Calculated properties

HSE06 hybrid DFT run on O vacancy near the interface of HfO2/SiO2 on Si(001) (model 2), interface 1 (upper Si(001) against SiO2) + 1.0 Å into a-SiO2 (remark: one site in one model; one charge is only metastable; this method missed its lab check) finished: +2/0 trap level above the silicon valence band edge = -0.82 eV, +1/0 trap level above the silicon valence band edge = -1.87 eV
r2SCAN meta-GGA run on C-type Y2O3, N_O center, charge +4, C1 symmetry, local vibrational mode: the 3rd highest of 3, mostly of atoms other than the defect's N (remark: its lab check passed, but had no case like this) finished: harmonic ¹⁴N → ¹⁵N isotope shift for the defect N atom = -1.5 cm-1
RPBE run on Mg at the Ir(111)/TaN(0001) coincidence interface with Ta-terminated WC-type TaN, Γ = 1/1.02 atoms/nm², 16:13 interface supercell, twisted by 13.9°, TaN lattice strained 2.7% and 2.7% (remark: the same calculation in r2SCAN missed its lab check; an idealized interface, with no sites tried inside the TaN; the conductor would break within itself first) finished: Δ(2γ_int) per solute atom in the Rice-Wang model, solute on the Ir fracture surface (negative = embrittling) = -0.63 eV
HSE06 hybrid DFT run on rock-salt MgO, (N_O + v_Mg) complex, charge 0, spin 1/2, about Cs symmetry, nucleus: Mg with 5 O at 1.96 to 2.14 Å and 1 N at 2.10 Å, 2.1 Å from the atom with the most spin (remark: this charge is never the stable one; the isotropic part lacks core polarization) finished: ²⁵Mg A-tensor eigenvalue closest to zero = 2.75 MHz, intermediate-magnitude principal value of the ²⁵Mg hyperfine tensor = 6.50 MHz, ²⁵Mg principal hyperfine coupling constant of largest magnitude = 6.75 MHz
rev-vdW-DF2 run on Rh(1,5-cyclooctadiene)* → Rh* + 1,5-cyclooctadiene* on the Rh(100) surface, cod: 1,5-cyclooctadiene (remark: this method missed its lab check; the path may rise further; only an estimate, as no saddle converged) finished: E_TS − E_IS, with the adsorbed reactant as initial state = 1.54 eV
LAK on r2SCAN+rVV10 geometries run on 2H-MoTe2 (P63/mmc) with As on 1% of the Te sites (2.6×10²⁰ cm⁻³), bulk layered crystal, periodic array of neutral dopants, at the undoped r2SCAN+rVV10 lattice, no spin-orbit coupling (remark: the same calculation in HSE06 missed its lab check) finished: optical mass m_opt of the pristine host in the rigid-band approximation (RBA) at equivalent hole doping = 1.13 m₀, unscreened plasma energy of the undoped host in the rigid-band approximation at the same hole concentration = 0.562 eV
DFT (PBEsol) run on antipolar orthorhombic (Pbca) Hf0.5Zr0.5O2 with La on 12.5% of the cation sites and compensating vacancies on 3.12% of the O sites, clamped to the polar phase's (001) plane at 0% biaxial strain, in its own lowest orientation, one quasi-random Hf14Zr14La4O62 cell (remark: not checked against measurements) finished: minimum pseudocubic lattice parameter = 5.106 Å, intermediate edge length of the pseudocubic cell = 5.141 Å, longest pseudocubic lattice parameter = 5.279 Å
PBEsol + non-self-consistent spin-orbit coupling on rescaled r2SCAN geometries run on tetragonal Ru2Al3 (I4/mmm), free-standing 0.77 nm diameter [110] nanowire, 15 atoms per unit cell, composition Al9Ru6, T = 300 K, transport along the wire axis (remark: not checked against measurements) finished: conductance in the ballistic limit (Fermi energy shifted by -0.2 eV) = 4.96 G₀, conductance in the ballistic limit (Fermi energy shifted by -0.1 eV) = 4.90 G₀, conductance in the ballistic limit (Fermi energy shifted by +0.1 eV) = 4.17 G₀, conductance in the ballistic limit (Fermi energy shifted by +0.2 eV) = 4.06 G₀